DFT results

1. As2CaCoNi in I-4m2, -2% equibiaxial strain in (110): DFT (PBEsol) density of states within about 0.2 eV of the Fermi level 0.735 states/eV per atom, spin polarisation near the Fermi level -24.39 %, largest spin moment on one atom 0.536 μB, energy relative to the unstrained cell 3.747 meV/atom, mean in-plane stress, positive in tension -2.006 GPa
2. AlCoPt in P3m1, cell parameters taken from CoPtNi: DFT (PBEsol) density of states within about 0.2 eV of the Fermi level 0.695 states/eV per atom, mean Fermi velocity 3.998 10⁵ m/s